DFT results

| Formula | System | Method | Remark | Transition level above valence band of InAs (+1/0) [eV] | Transition level above valence band of InAs (+1/-1) [eV] | Transition level above valence band of InAs (0/-1) [eV] | Transition level above valence band of InAs (-1/-2) [eV] |
|---|---|---|---|---|---|---|---|
| As vacancy near the Al₂O₃/In-terminated InAs(001) interface | IF 1, upper cation-terminated (001) InAs face against Al₂O₃, depth 5.1 Å in InAs, NN: 4 In | HISS | one site in one model; one charge is only metastable; the same calculation in HSE06 missed its lab check | 0.95 | 0.86 | 0.77 | 1.36 |